First-principles data

compound	space group	case	functional	remark	result
surface step Al(CH$_{3}$)$_{3}$* + TaI$_{5}$* → Al(CH$_{3}$)$_{3}$I* + TaI$_{4}$* on the aluminum-terminated (110) face of Al$_{3}$Ta	-	-	harmonic transition-state theory on r2SCAN+rVV10//rev-vdW-DF2	the same calculation in rev-vdW-DF2 missed its lab check on barriers; only an estimate, as no saddle converged; further bonds break past the saddle	base-10 logarithm of the per-site forward rate constant in s⁻¹ at 200 °C and unit coverages 4.8; base-10 logarithm of the per-site forward rate constant in s⁻¹ at 300 °C and unit coverages 6.0; base-10 logarithm of the per-site forward rate constant in s⁻¹ at 400 °C and unit coverages 6.9; log10 of the reverse rate constant in s⁻¹ at 300 °C, per site at unit coverages -0.3
pair of neutral Mg and Tc atoms in vacuum	-	stationary Mg atom bombarded by Tc at the stated lab energy, classical treatment, repulsive wall only, lowest state found	scalar-relativistic r2SCAN	not checked against measurements	nuclear stopping cross section at 503 eV 578 eV Å²; nuclear stopping cross section at 1508 eV 1000 eV Å²; nuclear stopping cross section at 5028 eV 1620 eV Å²; nuclear stopping cross section at 15085 eV 2310 eV Å²
AlN(0001), with NH2 on three in four of the top Al atoms and NH3 on the rest	-	etch step *Al + *NH2 + HF(g) + HF(g) → *Al-F + HF(g) + NH3(g) (HF turning NH2 into NH3, with a second HF as the proton's relay), 1.00 nm² cell	r2SCAN+rVV10	the polar slab has an unscreened field	Al-F distance in the product between the atoms that were meant to bond 3.51 Å
PF3 adsorbed on Rh(211)	-	-	RPBE//rev-vdW-DF2	the same calculation in rev-vdW-DF2 missed its lab check	ΔE$_{ads}$ (negative for stable adsorption) -1.37 eV; formation energy w.r.t. HF(g) + PH$_{3}$(g) + H$_{2}$(g) -2.38 eV
dissociation of adsorbed CHCHCHCHCHCH into adsorbed CHCHCHCHCHC and H on Ni(111)	-	-	r2SCAN+rVV10//rev-vdW-DF2	the same calculation in rev-vdW-DF2 missed its lab check	barrier height from the adsorbed reactant to the transition state 0.62 eV
Ni2Si	Pnma	Ni on Si's site paired with one Si vacancy	RPBE	the same calculation in r2SCAN missed its lab check on diffusion in compounds	effective formation energy at 300 °C and exact stoichiometry 1.68 eV
reaction cyclo[CH(SiCl)CHCHCHCH]* → cyclo[CH(Si)CHCHCHCH]* + Cl* on Si-terminated ZrSi2(021) (axes c < a < b)	-	-	harmonic transition-state theory on rev-vdW-DF2	this method missed its lab check on barriers	200 °C forward rate constant, log10(k/s⁻¹) 9.9; 300 °C forward rate constant, log10(k/s⁻¹) 10.7; 400 °C forward rate constant, log10(k/s⁻¹) 11.3; log10 of the reverse rate constant in s⁻¹ at 300 °C, per site at unit coverages 2.3
the aqueous cleavage of the Si-O bond of Si(OSi(OH)3)2(OH)-OSi(OH)3 (a cluster model of SiO2) by HF2⁻	-	3 further explicit waters, etchant at 1 mol/L, an alternative to the lowest path found, associative path	ωB97M-V/C-PCM//B3LYP-D4	this method missed its lab check	ΔG‡ at 25 °C (maximum rise in G from the reactants or any prior minimum) 53.0 kJ/mol
Ru(0001) with one fcc-bound H atom per top-layer Ru atom	-	C atom (in C7H20NSi, which has no bond to the surface; bonded to 3 H and Si; C-Si 1.87 Å) of reacted SiMe3(NEt2) (turned into C7H20NSi (with H from the slab, with no bond to the surface)), adsorbed at a surface density of 0.99 × 10¹⁴ per cm²	RPBE ΔSCF on r2SCAN+rVV10 geometries	not checked against measurements; other products may be lower; a charge-transfer final state, so the main line may lie higher	core-level C 1s binding-energy shift (relative to C bonded to 3 H and Si in gaseous SiMe3(NEt2), after adding the adsorbate-free surface's work function) 1.45 eV
P on Te's site in free-standing monolayer 2H-MoTe2	-	-	r2SCAN+rVV10	not checked against measurements	formation energy when neutral (from black P and solid Te) 0.61 eV
Y-doped, O-deficient tetragonal ZrO$_{2}$ (P42/nmc) with Y on 12.5% of cation sites and compensating vacancies on 3.12% of O sites	-	zero external stress, random alloy modelled by one Zr$_{28}$Y$_{4}$O$_{62}$ SQS	HSE06 on r2SCAN+rVV10 geometries	the same calculation in r2SCAN+rVV10 missed its lab check; a more distorted form of the stress-free polar phase is lower	energy relative to the polar orthorhombic Pca2_1 phase -42.5 meV per formula unit
KTaO$_{3}$ with the perovskite structure	-	-2% biaxially strained (001) film, P4mm structure, pseudo-cubic axes a ≤ b, single-domain fixed-strain response at 0 K	r2SCAN+rVV10 with PBEsol's Born charges and ε∞	this method missed its lab check; the cell is polar, so this may be a frozen ferroelectric's response; the soft mode is very sensitive to the pseudopotentials	effective out-of-plane k value over ±1 MV/cm 31.1; field-induced polarization perpendicular to the film at 1 MV/cm, for the stiffer field polarity 2.41 μC/cm²; out-of-plane energy storage density at 1 MV/cm (stiffer polarity) 1.10 J/cm³
OH adsorbed on Mo/Si-terminated tetragonal MoSi2(110)	-	-	rev-vdW-DF2	-	q$_{Bader}$(ads) -0.80 e; ΔWF on adsorption, 1.25 nm² per adsorbate -0.08 eV; highest harmonic vibrational frequency of the adsorbate 3504 cm⁻¹
zinc-blende InP	F-43m	interstitial Pd, with the pure elements as reservoirs	rev-vdW-DF2 with HSE06 band edges	a lower state may be missing; not checked against measurements	defect formation energy at mid-gap 0.84 eV; defect charge state q (E$_{F}$ at midgap) 0.00 e
SiCl(ads) on Pt(111)	-	simulation cell of 1.29 nm² in the surface plane	RPBE//rev-vdW-DF2	the surface itself rearranges; at best metastable in rev-vdW-DF2	average formation energy per adsorbate at a coverage of 8.6 nm⁻², relative to gas-phase SiH$_{4}$, HCl and H$_{2}$ -1.82 eV; average formation energy per adsorbate at a coverage of 9.3 nm⁻², relative to gas-phase SiH$_{4}$, HCl and H$_{2}$ -1.64 eV
the Σ19 (116)[1-10] symmetric tilt grain boundary in bcc Mo	-	-	DFT-PBEsol	not checked against measurements	W$_{sep}$ (work of separation) 4.93 J/m²